We ran PET-MAD-S 1.6 (machine-learned potential) on Ga3Al5As8 (Cm) (Cm order with 58% unlike pairs) and found that its energy relative to the Cm ordering with 50% unlike pairs is 0.469 meV/atom.
We ran CAM-B3LYP on Si2GeC3 (Cm) (remark: doubtful: it includes the strain energy of another functional's geometry) and found that its energy relative to the Cm ordering with 50% unlike pairs is -0.175 meV/atom.
When monoclinic ordered SnSe0.25S0.75 (Pm) is calculated with PET-MAD-S 1.6 (machine-learned potential) (remark: doubtful: it includes the strain energy of another functional's geometry), the energy relative to the Cm ordering with 50% unlike pairs is 1.086 meV/atom.
We ran PET-OMat-S (machine-learned potential) on triclinic HgAg2GeSeTe3 (P1) (remark: doubtful: a label or description may not fit the structure that was computed) and found that its energy relative to the Cm ordering with 50% unlike pairs is 0.048 meV/atom.
We ran r²SCAN+D3(BJ) on In4TeSeS2 (P1) (Cm order with 30% unlike pairs) and found that its energy relative to the Cm ordering with 50% unlike pairs is 8.214 meV/atom.
We ran DFT (r2SCAN) on orthorhombic ZnCu2SiS3Te (Amm2) (Cm order with 42% unlike pairs) (remark: doubtful: it includes the strain energy of another functional's geometry) and found that its energy relative to the Cm ordering with 50% unlike pairs is 10.70 meV/atom.
We ran DFT (r2SCAN) on triclinic CdAg2GeSeTe3 (P1) (remark: doubtful: a label or description may not fit the structure that was computed) and found that its energy relative to the Cm ordering with 50% unlike pairs is 0.067 meV/atom.
We ran DFT (PBEsol) on monoclinic CdAg2SiSeTe3 (Cm) (P1 order with 50% unlike pairs) (remark: doubtful: the differences between the cells may be largely numerical noise or rounding) and found that its energy relative to the Cm ordering with 50% unlike pairs is 0.108 meV/atom.